Q: What does r2SCAN give for Fr₄ZrTe₄ in Fmm2?
A: The volume is 54 Å³/atom.

Q: What does LDA give for the (010) surface plane of La₂FeCoCGe₂ in Cm (8.0 Å slab)?
A: The computed band gap is 0.0 eV.

Q: What does r2SCAN give for neutral C in an interstitial position (Cᵢ) in Ru₄Al₃B₂ in P4/mmm (supercell of 36 atoms)?
A: The largest shift of a host atom is 0.103 Å.

Q: What does PBEsol+D3(BJ) give for neutral Cu in an interstitial position (Cuᵢ) in Zn₃Se₂Te in P3m1 (24 atoms per supercell, pure elements as reference) (remark: doubtful: it includes the strain energy of another functional's geometry)?
A: The formation energy is 2.5 eV.

Q: What does LDA give for a neutral Hf-site vacancy (V(Hf)) in magnesium hafnate (MgHfO₃) in R-3 (supercell of 40 atoms)?
A: The net spin moment of the cell is 4 μB and the largest spin moment on one atom is 0.547 μB.

Task: estimate the PBEsol result for neutral antisite S on the Pb sublattice (S(Pb)) (site 2 of 2) in Mg₂Pb₃S₅ in C2/m (40 atoms per supercell, pure elements as reference).
Answer: formation energy 2.2 eV

Q: What does HISS give for the (110) surface of LaCu2F6 in C2/m (11.1 Å film)?
A: The magnetic moment is 0.1 μB/atom.

Q: What does WC give for the (10-10) surface plane of MgZrAl in P-62m (6.8 Å slab)?
A: The work function is 3.4 eV.

Q: What does PBEsol give for Na₂Li₂HfO₄ in C2/m?
A: The electron effective mass is 0.55 m_e.

Q: What does r2SCAN+SOC give for a neutral Nb-on-Rh antisite (site 4 of 4) in ScNb2Rh9 in P4/mmm (48-atom cell, from the pure elements) (remark: doubtful: it includes the strain energy of another functional's geometry)?
A: The formation energy is 0.5 eV.

Q: What does HSE06 give for Hf substituting for Sc (Hf(Sc)) in NiAs-type scandium monotelluride in P6₃/mmc (1-in-24 replacement)?
A: The density of states within about 0.4 eV of the Fermi level is 0.537 states/eV per atom.

Q: What does r2SCAN give for Ta substituting for Nb (Ta(Nb)) in TiNbCo₄Al₂ in P-4m2 (1-in-4 replacement)?
A: The lattice constant a is 3.540 Å, the lattice constant c is 8.032 Å, the mean distance from the doped site to its 12 nearest neighbours is 2.626 Å and the change in volume per atom is -0.038 %.

Q: What does HSE06 give for Nb substituting for vanadium (Nb(V)) (site 1 of 2) in Zn₂V₃O₈ in C2/m (1-in-6 replacement)?
A: The computed widest gap near the Fermi level is 1.960 eV, the computed gap between filled and empty levels is 1.960 eV, the net spin moment of the cell is 2 μB and the largest spin moment on one atom is 1.615 μB.

Q: What does PBEsol give for normal spinel nickel aluminate?
A: The density of states within about 0.4 eV of the Fermi level is 0.430 states/eV per atom, the spin polarisation near the Fermi level is -99.95 % and the largest spin moment on one atom is 1.530 μB.

Task: estimate the PET-OMat-S (machine-learned potential) result for Hg substituting for In (Hg(In)) in CoPdAu₂In in P3m1 (1-in-6 replacement).
Answer: substitution energy 0.9 eV

Task: estimate the r2SCAN result for Bi substituting for Sb (next to 1 Al and 3 In) in In5AlAs4Sb2 in P1 (1 in 4).
Answer: lattice constant a 4.373 Å, lattice constant b 7.218 Å, lattice constant c 11.58 Å, mean distance from the doped site to its 4 nearest neighbours 2.814 Å and change in volume per atom 0.925 %

Task: estimate the PBEsol result for Ag₈Ga in I4/mmm.
Answer: formation energy 0.0 eV/atom

Q: What does optB88-vdW give for a neutral Sn vacancy (site 2 of 3) in Sn3SbBi3 in P-1 (28-atom cell)?
A: The density of states within about 0.4 eV of the Fermi level is 0.547 states/eV per atom.

Q: What does PBEsol give for a neutral Ta vacancy in Ti2WTa2C5 in R-3m (40-atom cell, from the pure elements)?
A: The formation energy is 5.5 eV.

Task: estimate the AM05 result for the (110) surface of LaZnSi in I41md (6.0 Å film) (remark: doubtful: it includes the strain energy of another functional's geometry).
Answer: surface energy 1.3 J/m2

Task: estimate the MACE-MPA-0 (machine-learned potential) result for neutral antisite Ga on the P sublattice (Ga(P)) (site 1 of 3) in ordered In₀.₆Ga₀.₄P in Imm2 (30 atoms per supercell, pure elements as reference).
Answer: formation energy 1.3 eV

Q: What does r2SCAN give for La substituting for Sc in ScIrCoGa in F-43m (1 in 8)?
A: The lattice constant a is 6.151 Å, the mean distance from the doped site to its 8 nearest neighbours is 2.769 Å and the change in volume per atom is 3.060 %.

Q: What does HSE06 give for the (001) surface of Pb5S2Se3 in Immm (10.6 Å film)?
A: The computed smallest direct gap is 0.381 eV.

Q: What does r2SCAN give for Ca₂ScPd₃ in P4/mmm?
A: The density of states within about 0.2 eV of the Fermi level is 0.541 states/eV per atom.